We ran rev-vdW-DF2 on the reaction Co(tmeda)Cl2* → CoCl2* + tmeda* on Si-terminated CoSi2(111) precovered with 6.1 I per nm² (1.49 nm² cell, tmeda: tetramethylethylenediamine) (remark: the layer rearranges into a higher form than its reference, and a lower one may exist; the search may have missed a lower arrangement of the layer; getting through the layer probably has a higher barrier) and found that its Co-N separation at the saddle point for the dissociating bond is 2.93 Å, its ν_imag of the transition state (magnitude, slab frozen) is 42 cm^-1, its transition-state net Bader charge of the adsorbate is -0.71 e and its ΔE_ZPE‡ for the forward reaction is -0.10 eV.